Calculated properties

a bilayer of GaSe-type GaInS2 (S-In-Ga-S from the bottom) on SnS2 in AbC BaaB stacking, sites lettered from the bottom, anions in capitals, strained to a common lattice
functional: optB86b-vdW
remark: not checked against measurements
energy relative to AbC AccA stacking: 7.24 meV per unit cell
interlayer spacing d (between the facing atomic planes): 3.012 angstrom
electrostatic potential step Δφ across the slab (vacuum above minus below): 375.2 mV
ω_shear (rigid layers): 15.9 cm-1
LB mode frequency (rigid-layer approximation): 29.7 cm-1

bilayer of GaSe-type Ga2SSe (S-Ga-Ga-Se from the bottom) on SnS2 in AbC BaaB stacking, anion positions in capital letters, lowest plane first, strained to remove the lattice mismatch
functional: HSE06-D3(BJ) on r2SCAN+rVV10 geometries
remark: not checked against measurements; sensitive to the layer spacing, which this method didn't relax
energy relative to AbC AccA stacking: 1.39 meV per unit cell

bilayer of GaSe-type Ga2SSe (Se-Ga-Ga-S from the bottom) on ZrS2 in AbC CbbC stacking, anion positions in capital letters, lowest plane first, strained to remove the lattice mismatch
functional: r2SCAN+rVV10
remark: not checked against measurements
energy relative to AbC AccA stacking: 68.55 meV per unit cell
interlayer spacing d (between the facing atomic planes): 3.716 angstrom
electrostatic potential step Δφ across the slab (vacuum above minus below): -65.0 mV